Calculated properties

Q: What does PET-OMat-S (machine-learned potential) give for a neutral vacancy on the Ga sublattice (site 2 of 2) in AlGa₂N₃ (P31m, No. 157) (36-atom supercell, referenced to the pure elements)?
A: The defect formation energy is 7.33 eV.